{"compound": "RbTmS2", "space_group": "R-3m", "method": "r2SCAN+rVV10 and r2SCAN", "% of total integrated Raman intensity in the dominant peak": 85}